Calculated properties

Q: What does HSE06 + transition-state theory with r2SCAN prefactors give for interstitial H in amorphous In-W-Zn-O with an In:W:Zn atomic ratio of 3:1:2 (average of all samples) (remark: a learned potential made the glass; the activation energy is too high, to judge by measurements on In-Ga-Zn oxides)?
A: The activation energy of the defect's diffusivity (charge +1, 100 to 400 °C) is 1.18 eV.

Task: estimate the LC-ωPBE result for a Si dangling bond (backed by two O and one Si) near the interface of SiO2 on Si(111) (1.4 Å into the amorphous SiO2 from interface 1, total charge 0, reaction: Si• + HCl → Si-Cl + H) (remark: one path at one site in one model; the released atom ends up bonded, not free; an end point may not be fully relaxed; more than one step, with one saddle converged; the path dips below its start; not checked against measurements).
Answer: forward barrier 0.35 eV

Q: What does rev-vdW-DF2 on r2SCAN+rVV10 geometries give for one Ar atom in amorphous HfAl2O5 (remark: not checked against measurements; a learned potential made the glass; in some cells counted from a lower form of the glass, or the top is approximate, as no saddle converged, or one of the path's saddles is unconfirmed, so the barrier may be too low, or a lower path may be missing)?
A: The barrier to diffusion (highest point of the easiest path through the glass, relative to the lowest site, median over 5 cells) is 3.71 eV.

Task: estimate the RPBE on r2SCAN geometries result for vacancy-mediated Os diffusion in Al3Ni2 (P-3m1, No. 164) (replacing nickel, with a nickel-site vacancy as its partner) (remark: not checked against measurements).
Answer: solute-vacancy binding energy (positive if they attract) 0.10 eV

Task: estimate the HSE06-D3(BJ)//r2SCAN+rVV10 result for the etch step (*Ge)SiBr3 + Br(g) → *Ge• + SiBr4(g) (Br• breaking the last Si-Ge back bond, from the Si side) on (111) surface of germanium with one H atop every top-layer Ge atom (1.25 nm² surface cell) (remark: not checked against measurements; its electronic state is in doubt; without the halogen atom's spin-orbit coupling).
Answer: reaction energy (from the separated reactants to the separated products) -0.41 eV and reaction energy (from the separated reactants to the adsorbed products, before desorption) -0.97 eV

Task: estimate the RPBE result for Nb at the coincidence interface of Cu(111) with Ta-terminated WC-type TaN(0001) (one solute atom per 0.66 nm², matched at 4:3 surface cells, rotated by 30°, TaN strained by -0.6% and -0.6%) (remark: the same calculation in r2SCAN missed its lab check; an idealized interface, with no sites tried inside the TaN; the conductor would break within itself first).
Answer: Rice-Wang change in the work of separation per solute atom (negative if embrittling) (solute on the Cu fracture surface) 0.74 eV

Task: estimate the r2SCAN result for lithium and tantalum co-doped zinc blende GaN, 12.5 at.% Li and 12.5 at.% Ta on the cation sublattice (σ = 0, single SQS configuration, Ga36Li6Ta6N48) (remark: not checked against measurements).
Answer: energy relative to the wurtzite phase -50.4 meV per formula unit

Q: What does rev-vdW-DF2 give for interstitial S in the Cu(100) subsurface (1.7 × 10¹⁴ S atoms/cm², most stable position in the 2.15–4.3 Å depth range)?
A: The height of S above the clean surface's top atoms is -3.82 Å, the distance from S to the nearest Cu is 2.09 Å and the Bader charge of S is -0.64 e.

Task: estimate the G0W0@ωB97X-D3(BJ)//ωB97X-D3(BJ) result for gaseous SnI3 (name: tin triiodide) (remark: not checked against measurements).
Answer: binding energy of occupied level 1 (counted from the highest, with levels of like energy grouped) 8.5 eV, binding energy of occupied level 2 (counted from the highest, with levels of like energy grouped) 9.8 eV, binding energy of occupied level 3 (counted from the highest, with levels of like energy grouped) 10.0 eV, binding energy of occupied level 4 (counted from the highest, with levels of like energy grouped) 10.4 eV, binding energy of occupied level 5 (counted from the highest, with levels of like energy grouped) 10.7 eV and binding energy of occupied level 6 (counted from the highest, with levels of like energy grouped) 11.1 eV

Q: What does optB86b-vdW on r2SCAN geometries give for a Re interstitial (Re_{i}) in AlTi2N (P63/mmc, No. 194) (remark: not checked against measurements)?
A: The solution energy (against bulk Re) is 2.73 eV.

Q: What does HSE06 on r2SCAN geometries give for a Zn atom (bonded to 4 O at 1.94 to 2.06 Å) in Ga-Zn-O in the amorphous phase (Ga:Zn at. ratio 1:5) (quenched structure 7, no defects) (remark: such values missed their lab check; a learned potential made the glass)?
A: The quadrupole coupling C_Q of ⁶⁷Zn is -15.6 MHz.

Q: What does r2SCAN give for an ordered alloy formed by replacing 1 out of every 16 Ru atoms with V in Ru (P63/mmc, No. 194) (neutral Ru15V supercell, space group P-6m2, uniaxial tension along [0001], all other stress components relaxed)?
A: The transverse strain (perpendicular to the load and to [2-1-10], at 10.5% tensile strain) is -1.8 %, the transverse strain (perpendicular to the load and to [2-1-10], at 11.1% tensile strain) is -1.9 %, the transverse strain (perpendicular to the load and to [2-1-10], at 12.5% tensile strain) is -2.2 % and the transverse strain (perpendicular to the load and to [2-1-10], at 15% tensile strain) is -2.8 %.